crystal  symmetry  case  method  density of states within about 0.4 eV of the Fermi level [states/eV per atom]
Sc3ZrO  Pm-3m  neutral Sc interstitial, 35-atom cell  WC  1.098